First-principles data

compound; functional; remark; result
non-crystalline Si23Sb5S62Te10; r2SCAN+rVV10; a learned potential made the glass; "density 2.610 g/cm³; E 11.607 GPa; average number of nearest neighbors per atom 2.550; average bond distance 2.234 Å; formation energy -0.456 eV per atom"
a-Fe49B29Co22; r²SCAN; a learned potential made the glass; "density 7.452 g/cm³; average number of nearest neighbors per atom 12.05; average bond distance 2.403 Å; formation energy -0.023 eV per atom"
a-Fe78P13Nb9; r²SCAN; "a learned potential made the glass; some cells are partly ordered"; density 7.44 g/cm³
non-crystalline 47.2ZnO-28.7MgO-21.5HfO2-2.6In2O3 (mol%); r2SCAN+rVV10; a learned potential made the glass; density 6.05 g/cm³
non-crystalline Si0.9Sc0.1O1.037N0.609; a learned potential; -; "density 2.686 g/cm³; atom density 77.982 atoms/nm³; average coordination number of the cations 4.120"
non-crystalline 62Al2O3-23.1P2O5-14.8SiO2 (mol%); r2SCAN+rVV10; a learned potential made the glass; "density 2.763 g/cm³; E 101.252 GPa; average coordination number of the cations 4.257; average bond distance 1.714 Å; formation energy -2.949 eV per atom"
non-crystalline Si0.89Zr0.11O0.348N1.101; r2SCAN+rVV10; a learned potential made the glass; density 3.30 g/cm³
amorphous B58Al20Ti12Si10 oxide; r2SCAN+rVV10; a learned potential made the glass; "density 2.360 g/cm³; E 51.550 GPa; average coordination number of the cations 3.662; average bond distance 1.582 Å; formation energy -2.780 eV per atom"
a-Fe48Co40P12; r²SCAN; a learned potential made the glass; density 7.78 g/cm³
a-Fe62Co26Zr12; r²SCAN; "a learned potential made the glass; some cells are partly ordered"; density 7.78 g/cm³
non-crystalline 56SiO2-39MgO-5TiO2 (mol%); r2SCAN+rVV10; a learned potential made the glass; density 2.76 g/cm³
non-crystalline 52.7Al2O3-24.4ZrO2-15.3TiO2-7.6HfO2 (mol%); r2SCAN+rVV10; a learned potential made the glass; density 4.13 g/cm³
non-crystalline 67.1SiO2-15.5Al2O3-8.7B2O3-8.7TiO2 (mol%); r2SCAN+rVV10; a learned potential made the glass; density 2.36 g/cm³
a-Co65P19Ta16; r²SCAN; a learned potential made the glass; density 10.3 g/cm³
non-crystalline Sb36Ge31Se33; r2SCAN+rVV10; a learned potential made the glass; "density 5.348 g/cm³; E 31.739 GPa; average number of nearest neighbors per atom 3.077; average bond distance 2.628 Å; formation energy -0.022 eV per atom"
non-crystalline 55ZnO-45SnO2 (mol%); r2SCAN+rVV10; a learned potential made the glass; density 6.23 g/cm³